First-principles data

DFT (r2SCAN) run on tin phosphide SnP in I4mm finished: volumetric mass density = 5.55 g cm⁻³, energy relative to the most stable decomposition products = 41 meV/atom, atomisation energy per atom = 3.33 eV/atom, density of states at the Fermi level = 0.24 per eV per atom [measured: density = 5.68 g/cm³ (GeP type, tetragonal, high-pressure phase quenched to ambient, powder X-ray diffraction)]
DFT (r2SCAN) run on magnesium beryllium telluride MgBe₂Te₃ in Cmc2₁ finished: volumetric mass density = 4.53 g cm⁻³, energy relative to the most stable decomposition products = 34 meV/atom, atomisation energy per atom = 3.32 eV/atom
DFT (r2SCAN) run on rubidium titanium oxide Rb₄TiO₄ in P1̄ finished: volumetric mass density = 3.91 g cm⁻³, energy relative to the most stable decomposition products = -46 meV/atom, atomisation energy per atom = 4.33 eV/atom
r2SCAN+U run on PdV2O6 in P-1 finished: volumetric mass density = 4.91 g cm⁻³, energy relative to the most stable decomposition products = 19 meV/atom
DFT (r2SCAN) run on Pr2Ni in C2/m finished: volumetric mass density = 6.80 g cm⁻³, energy relative to the most stable decomposition products = 14 meV/atom, density of states at the Fermi level = 1.11 per eV per atom
DFT (r2SCAN) run on Ti3BiTe in P4/nmm finished: volumetric mass density = 6.80 g cm⁻³, energy relative to the most stable decomposition products = 113 meV/atom, atomisation energy per atom = 4.10 eV/atom, density of states at the Fermi level = 0.63 per eV per atom
DFT (r2SCAN) run on ZrCu2Cd in Fm-3m finished: volumetric mass density = 8.58 g cm⁻³, energy relative to the most stable decomposition products = 2 meV/atom, atomisation energy per atom = 3.81 eV/atom, density of states at the Fermi level = 0.33 per eV per atom
DFT (r2SCAN) run on rock-salt HgSe in Fm3̄m finished: volumetric mass density = 9.82 g cm⁻³, energy relative to the most stable decomposition products = 137 meV/atom, density of states at the Fermi level = 0.59 per eV per atom [measured: HgSe (F-43m): density = 8.25 g/cm³ (300 K)]
DFT (r2SCAN) run on MnNi₄ intermetallic in Cmmm finished: volumetric mass density = 8.72 g cm⁻³, energy relative to the most stable decomposition products = 2 meV/atom, atomisation energy per atom = 4.51 eV/atom, density of states at the Fermi level = 0.55 per eV per atom
DFT (r2SCAN) run on Fe₂Co₃Ga intermetallic in P3̄m1 finished: volumetric mass density = 8.69 g cm⁻³, energy relative to the most stable decomposition products = 6 meV/atom, atomisation energy per atom = 4.62 eV/atom, density of states at the Fermi level = 0.19 per eV per atom
DFT (r2SCAN) run on strontium palladium arsenide SrPd₅As₃ in Cmcm finished: volumetric mass density = 8.41 g cm⁻³, energy relative to the most stable decomposition products = 14 meV/atom, atomisation energy per atom = 4.07 eV/atom, density of states at the Fermi level = 0.38 per eV per atom
r2SCAN+rVV10 run on GaCrSe3 in Pnma finished: volumetric mass density = 5.06 g cm⁻³, energy relative to the most stable decomposition products = -18 meV/atom, atomisation energy per atom = 3.75 eV/atom
DFT (r2SCAN) run on hafnium zirconium nitride Hf₂ZrN in C222₁ finished: volumetric mass density = 10.85 g cm⁻³, energy relative to the most stable decomposition products = 1 meV/atom, atomisation energy per atom = 6.85 eV/atom, density of states at the Fermi level = 0.29 per eV per atom
DFT (r2SCAN) run on Fe₃Zn₅ intermetallic in Cmmm finished: volumetric mass density = 8.01 g cm⁻³, energy relative to the most stable decomposition products = 18 meV/atom, atomisation energy per atom = 2.68 eV/atom, density of states at the Fermi level = 0.33 per eV per atom
DFT (r2SCAN) run on CuBe2GaTe4 in I-42m finished: volumetric mass density = 5.51 g cm⁻³, energy relative to the most stable decomposition products = 19 meV/atom, atomisation energy per atom = 3.31 eV/atom
r2SCAN+rVV10 run on HgAg₂SiSe₃S in Cm finished: volumetric mass density = 6.11 g cm⁻³, energy relative to the most stable decomposition products = 42 meV/atom, atomisation energy per atom = 3.20 eV/atom
DFT (r2SCAN) run on yttrium scandium telluride Y₂ScTe₄ in C2/m finished: volumetric mass density = 5.39 g cm⁻³, energy relative to the most stable decomposition products = 22 meV/atom, atomisation energy per atom = 4.64 eV/atom, density of states at the Fermi level = 0.19 per eV per atom
DFT (r2SCAN) run on CsCl-type TlMg finished: volumetric mass density = 7.93 g cm⁻³, energy relative to the most stable decomposition products = 12 meV/atom, atomisation energy per atom = 1.93 eV/atom, density of states at the Fermi level = 0.34 per eV per atom
DFT (r2SCAN) run on MgCr2S4 in C2/m finished: volumetric mass density = 3.42 g cm⁻³, energy relative to the most stable decomposition products = 19 meV/atom, atomisation energy per atom = 4.16 eV/atom
r2SCAN+U run on SrMgFe(PO4)2 in P-1 finished: volumetric mass density = 3.84 g cm⁻³, energy relative to the most stable decomposition products = 8 meV/atom
DFT (r2SCAN) run on ErCu2Ga2 in I4/mmm finished: volumetric mass density = 8.69 g cm⁻³, energy relative to the most stable decomposition products = 21 meV/atom, density of states at the Fermi level = 0.45 per eV per atom
SCAN run on AlSi3C3N in Pm finished: volumetric mass density = 3.24 g cm⁻³
DFT (r2SCAN) run on FeCo₄ intermetallic in I4/m finished: volumetric mass density = 8.70 g cm⁻³, energy relative to the most stable decomposition products = 7 meV/atom, atomisation energy per atom = 4.80 eV/atom, density of states at the Fermi level = 0.73 per eV per atom
r2SCAN+U run on orthorhombic GaFeO₃ in Pna2₁ finished: volumetric mass density = 5.51 g cm⁻³, energy relative to the most stable decomposition products = 10 meV/atom [measured: density = 5.53 g/cm³ (orthorhombic, single crystal, X-ray density, Ga(2-x)Fe(x)O3 with x near 1, X-ray diffraction)]